Simulation summary

According to r2SCAN+rVV10 with HSE06 band edges, N on S's site in 3R-WS2 in R3m (site 3a at 0 0 0.25) has an E(0/-1) - E_VBM of 0.09 eV and an E_CBM - E(0/-1) of 1.51 eV. According to r2SCAN with HSE06 band edges, a Se vacancy defect in ordered MgSe0.2S0.8 in No. 139 (remark: further charges may be stable) has an E(+2/+1) - E_VBM of 1.93 eV, an E_CBM - E(+2/+1) of 1.59 eV, an E(+1/0) - E_VBM of 2.34 eV and an E_CBM - E(+1/0) of 1.17 eV. According to PBE0, interstitial F next to interstitial F in α-quartz SiO2 in P3221 (remark: the host may rearrange around F_i–F_i(0)) has an E(0/-2) - E_VBM of 3.75 eV. At the HSE06 level, S-site F in KLaS2 in No. 166 shows an E(+1/0) - E_VBM of 3.42 eV and an E_CBM - E(+1/0) of 0.07 eV.